Bi3SbTe6 (R3m), -1% biaxial strain parallel to (0001) / PET-MAD-S 1.6+D3(BJ) (machine-learned potential) / average volume per atom 34.1 A^3/atom
HfMoN2 (P-6m2), +2% biaxial strain parallel to (0001) / PET-MAD-S 1.6 (machine-learned potential) / average volume per atom 10.9 A^3/atom
ZrWN2 (P-6m2), +2% uniaxial strain parallel to [0001] / PBE / average volume per atom 11.2 A^3/atom
Ca2TiPbO6 (P4/mmm) / r2SCAN / average volume per atom 13.1 A^3/atom